non-crystalline SiO2 with 4.1 surface OH groups per square nanometer, reaction O-H* + SiH(NMe2)3 → O-SiH(NMe2)2* + HNMe2 (SiH(NMe2)3 = tris(dimethylamino)silane) at a full inhibitor layer of (dimethylamino)trimethylsilane (bound by SiMe3(NMe2) + H* → SiC3H9* + C2H7N; 2.8 per nm²), 1.45 nm² supercell; optB88-vdW//r2SCAN+rVV10 (remark: not checked against measurements; a higher saddle may lie on the way; an unconfirmed saddle; one patch of a glass that a learned potential made; the slab has a lower form); transition-state energy relative to the separated reactants 1.29 eV; activation energy from the adsorbed state 2.15 eV; inhibitor-induced shift in transition-state energy (inhibited minus uninhibited surface, each at its best site) 2.12 eV
non-crystalline Si3N4 with 4.3 surface NH2 and 4.3 surface NH per square nanometer, reaction Ru(tmm)(CO)3 → Ru(tmm)(CO)2* + CO (Ru(tmm)(CO)3 = tricarbonyl(trimethylenemethane)ruthenium) at a full inhibitor layer of butanoic acid (bound by nPrCOOH + NH2* → C4H7O2* + NH3; 4.3 per nm²), less one molecule per cell,, 1.16 nm² supercell; optB88-vdW//r2SCAN+rVV10 (remark: not checked against measurements; its edge-sharing tetrahedra may be unusually reactive; one patch of a glass that a learned potential made; the slab has a lower form); transition-state energy relative to the separated reactants 1.34 eV; activation energy from the adsorbed state 2.11 eV; inhibitor-induced shift in transition-state energy (inhibited minus uninhibited surface, each at its best site) 0.63 eV; adsorbed-product state energy with respect to the isolated reactants 0.69 eV; ΔE_rxn (separated reactants → separated products) 0.81 eV